When [VO(C2H4NO2)(H2O)3]+ in water (octahedral, doublet, ligand bound by 1 amine N and 1 carboxyl O; ligand, in any protonation state: glycinate) is calculated with B3LYP-D4/C-PCM with 12 explicit outer waters, the average bond distance between V and the carboxyl O of the ligand is 1.965 Å, the average V–N(amine) bond length is 2.119 Å, the ⟨r(V–O_oxo)⟩ is 1.595 Å, the ⟨r(V–OH2)⟩ is 2.144 Å, the number of H-bonds donated by the solute to the outer waters is 7 and the nHB accepted from outer-shell waters is 4.